First-principles data

Compound & Case & Method & Remark & Result \\
\hline
an O vacancy in a stack of orthorhombic Hf0.5Zr0.5O2 between TiN(111) electrodes & 1.4 Å from the electrode's outer plane at interface 2, at a site bonded to 2 Hf + 3 Ti, 6.3×10¹³ per cm² & LAK & one site in one model; far spins add noise; not checked against measurements & formation energy with E_F at the electrode Fermi level, relative to O2 molecules 5.28 eV; scavenging energy for moving this site's O to an interstitial site inside the electrode (negative = favourable) 6.78 eV; scavenging energy for moving this site's O into an existing N vacancy in the electrode (negative = favourable) 0.52 eV; ΔE for O transfer from this site to the nearest interface (negative = exothermic) -0.51 eV \\
an O vacancy in a stack of amorphous SiO2 between TaN(001) electrodes with 4.0 more O per nm² & 5.9 Å from the electrode's outer plane at interface 1, in the amorphous SiO2, at a site bonded to 2 Si, 8.0×10¹³ per cm² & HSE06 hybrid DFT & one site in one model; not checked against measurements & formation energy with E_F at the electrode Fermi level, relative to O2 molecules 5.69 eV; ΔE for O transfer from this site to the nearest interface (negative = exothermic) 2.32 eV \\
interstitial O in a stack of amorphous Al2O3 between Mo(110) electrodes & 1.3 Å from the electrode's outer plane at interface 2, 8.9×10¹³ per cm² & r2SCAN meta-GGA & one site in one model; not checked against measurements & formation energy with E_F at the electrode Fermi level, relative to O2 molecules -3.89 eV \\
O_i in a supercell of amorphous ZrO2 between TiN(001) electrode slabs & 1.9 Å from the terminating plane of the electrode at interface 1, density per area 8.6×10¹³ cm⁻² & LAK & one site in one model; includes another atom's leaving its site; includes a wider rearrangement of the stack; not checked against measurements & formation energy with E_F at the electrode Fermi level, relative to O2 molecules -6.06 eV \\
interstitial oxygen in an m-HfO2(010) stack contacted on both sides by TiN(001) electrodes, with an O excess of 7.5 nm⁻² & at interface 2, within the outer electrode plane, coverage 9.4×10¹³ cm⁻² & LAK & one site in one model; the defect moves or rebonds away from this site; includes a wider rearrangement of the stack; not checked against measurements & formation energy with E_F at the electrode Fermi level, relative to O2 molecules -2.25 eV \\
La doping on the Hf site in an amorphous HfO2 capacitor stack with Pt(111) electrodes on both sides & 2.6 Å from the electrode's outer plane at interface 1, at a site bonded to 6 O, 9.9×10¹³ per cm² & GGA-PBEsol & one site in one model; includes another atom's leaving its site; includes a wider rearrangement of the stack; not checked against measurements & energy to form the defect with electrons exchanged at the electrode Fermi level and atoms with dhcp lanthanum and hcp hafnium 0.90 eV \\
F_O defect in a W(110)/m-HfO2(010)/W(110) MIM structure with 5.6 additional O atoms per nm² & monoclinic HfO2 region, 9.9 Å away from the last atomic plane of the electrode at interface 1, bonded to 3×Hf, 9.4×10¹³ cm⁻² & LAK & one site in one model; not checked against measurements & formation energy at the metal gate Fermi level, chemical potentials from F2 and O2 molecules 0.38 eV \\
O replacing N in the TiN(001) / a-Al2O3 / TiN(001) stack & electrode site coordinated to 6 Ti, 4.2 Å in from interface 1, density per area 8.6×10¹³ cm⁻² & HSE06 hybrid DFT & one site in one model; not checked against measurements & formation energy at the metal gate Fermi level, chemical potentials from O2 and N2 molecules -1.51 eV \\
interstitial N in a stack of amorphous Al2O3 between TaN(001) electrodes with 4.8 more O per nm² & in the electrode's outer plane at interface 1, 8.0×10¹³ per cm² & HSE06 hybrid DFT & one site in one model; not checked against measurements & formation energy with E_F at the electrode Fermi level, relative to N2 molecules 1.23 eV \\
O vacancy in a stack of amorphous HfO2 and amorphous SiO2 between TiN(001) electrodes with 1.7 more O per nm² & 11.4 Å from the electrode's outer plane at interface 1 (with the amorphous HfO2) and 0.8 Å from the boundary between the oxides, in the amorphous HfO2, at a site bonded to 2 Hf + 1 Si, 8.6×10¹³ per cm² & LAK & one site in one model; not checked against measurements & formation energy with E_F at the electrode Fermi level, relative to O2 molecules 6.03 eV; scavenging energy for moving this site's O to an interstitial site inside the electrode (negative = favourable) 7.76 eV; scavenging energy for moving this site's O into an existing N vacancy in the electrode (negative = favourable) 1.55 eV; ΔE for O transfer from this site to the nearest interface (negative = exothermic) 1.02 eV \\
F_O in the TiN(001)/a-SiO2/TiN(001) stack with 1.7 excess O per nm² & interface 1, 2.0 Å from the electrode's outermost plane, site bonded to 2 Si and 1 Ti, 8.6×10¹³ /cm² & GGA-PBEsol & one site in one model; not checked against measurements & formation energy at the metal gate Fermi level, chemical potentials from F2 and O2 molecules 0.89 eV \\
interstitial H in a stack of monoclinic HfO2(001) between Ti3AlC(001) electrodes & 4.1 Å inside the electrode from interface 1, 7.5×10¹³ per cm² & LAK & one site in one model; not checked against measurements & formation energy with E_F at the electrode Fermi level, relative to H2 molecules 0.12 eV \\
C_O substitutional defect in the TaC(001)/m-HfO2(001)/TaC(001) heterostructure & interface 1, 1.3 Å from the electrode's outermost plane, site bonded to 2 Hf and 1 Ta, 7.5×10¹³ /cm² & GGA-PBEsol & one site in one model; the defect moves or rebonds away from this site; not checked against measurements & energy of formation with respect to graphite and isolated O2 molecules, with the Fermi level set by the electrode 5.44 eV \\
an O vacancy in a stack of monoclinic HfO2(010) between Mo(110) electrodes with 5.6 more O per nm² & 7.3 Å from the electrode's outer plane at interface 2, in the monoclinic HfO2, at a site bonded to 3 Hf, 9.4×10¹³ per cm² & LAK & one site in one model; not checked against measurements & formation energy with E_F at the electrode Fermi level, relative to O2 molecules 6.73 eV; scavenging energy for moving this site's O to an interstitial site inside the electrode (negative = favourable) 6.07 eV; ΔE for O transfer from this site to the nearest interface (negative = exothermic) 2.93 eV \\
an O vacancy in a stack of amorphous Al2O3 between Pt(111) electrodes & 2.2 Å from the electrode's outer plane at interface 2, at a site bonded to 2 Al + 1 Pt, 9.9×10¹³ per cm² & LAK & one site in one model; run without spin; not checked against measurements & formation energy with E_F at the electrode Fermi level, relative to O2 molecules 3.74 eV; scavenging energy for moving this site's O to an interstitial site inside the electrode (negative = favourable) 4.63 eV; ΔE for O transfer from this site to the nearest interface (negative = exothermic) 2.54 eV \\
interstitial O in a stack of amorphous SiO2 between Ru(0001) electrodes with 1.1 more O per nm² & at interface 1, 9.4 Å from the electrode's outer plane, in amorphous SiO2, 10.5×10¹³ per cm² & r2SCAN meta-GGA & one site in one model; a lone defect's would differ; only one void was searched; not checked against measurements & formation energy with E_F at the electrode Fermi level, relative to O2 molecules 0.98 eV \\
an O vacancy in a stack of amorphous SiO2 between W(110) electrodes with 1.8 more O per nm² & 6.0 Å from the electrode's outer plane at interface 2, in the amorphous SiO2, at a site bonded to 2 Si, 8.8×10¹³ per cm² & LAK & one site in one model; not checked against measurements & formation energy with E_F at the electrode Fermi level, relative to O2 molecules 5.45 eV; scavenging energy for moving this site's O to an interstitial site inside the electrode (negative = favourable) 6.15 eV; ΔE for O transfer from this site to the nearest interface (negative = exothermic) 1.39 eV \\
C on O's site in a stack of amorphous HfO2 between TaN(001) electrodes with 4.8 more O per nm² & 2.0 Å from the electrode's outer plane at interface 1, at a site bonded to 2 Hf + 1 Ta, 8.0×10¹³ per cm² & HSE06 hybrid DFT & one site in one model; not checked against measurements & energy of formation with respect to graphite and isolated O2 molecules, with the Fermi level set by the electrode 5.60 eV \\
interstitial N in a stack of amorphous SiO2 between Mo(110) electrodes with 1.8 more O per nm² & in the electrode's outer plane at interface 1, 8.9×10¹³ per cm² & HSE06 hybrid DFT & one site in one model; includes a wider rearrangement of the stack; not checked against measurements & formation energy with E_F at the electrode Fermi level, relative to N2 molecules -1.73 eV \\
interstitial O in a stack of amorphous Al2O3 between W(110) electrodes with 6.2 more O per nm² & 3.3 Å inside the electrode from interface 1, 8.8×10¹³ per cm² & r2SCAN meta-GGA & one site in one model; not checked against measurements & formation energy with E_F at the electrode Fermi level, relative to O2 molecules 0.38 eV \\